DFT results

[ωB97M(2) with measured sublimation enthalpies] reaction Rh(acac)3(g) + 3/2 Si2H6(g) → Rh(s) + 3 SiH3OC(CH3)(CHC(CH3)(O))(g), acac: acetylacetonate (remark: the same calculation in ωB97M-V missed its lab check): reaction enthalpy at 298 K = -1.72 eV
[ωB97M(2) with measured sublimation enthalpies] reaction Ru(CH2CHCHCH2)(CO)3(g) + 9/16 chd(g) → Ru(s) + 15/16 C6H6(g) + 13/16 CH2CHCHCH2(g) + 3/2 CO2(g), chd: 1,3-cyclohexadiene (remark: the same calculation in ωB97M-V missed its lab check): reaction enthalpy at 298 K = -0.50 eV
[ωB97M(2) with measured sublimation enthalpies] reaction 1/2 [IrCl3]2(g) + 3/4 Si2H6(g) → Ir(s) + 3/2 SiCl2(g) + 9/4 H2(g) (remark: the same calculation in ωB97M-V missed its lab check): reaction enthalpy at 298 K = -2.12 eV
[ωB97M(2) with measured sublimation enthalpies] formation of solid molybdenum from MoF5(g) and 5/8 Si2H6(g) with release of 5/4 SiF4(g) and 15/8 H2(g) (remark: the same calculation in ωB97M-V missed its lab check): reaction enthalpy at 298 K = -7.23 eV
[CCSD(T) with measured sublimation enthalpies and rev-vdW-DF2's formation energy of the solid] the reaction Ni(dmap)2(g) + Si2H6(g) → NiSi2(s) + 2 CH3N(CH3)CH2C(CH3)O(g) + 4 H2(g), dmap: 1-dimethylamino-2-propoxide: reaction enthalpy at 298 K = -0.32 eV
[ωB97M(2) with measured sublimation enthalpies and rev-vdW-DF2's formation energy of the solid] reaction Co(acac)3(g) + 2 SiCl4(g) + 5/2 H2(g) → CoSi2(s) + 2 CH2CO(g) + 7/2 C2H4(g) + 4 CO(g) + 8 HCl(g), acac: acetylacetonate (remark: the same calculation in ωB97M-V missed its lab check): reaction enthalpy at 298 K = 13.59 eV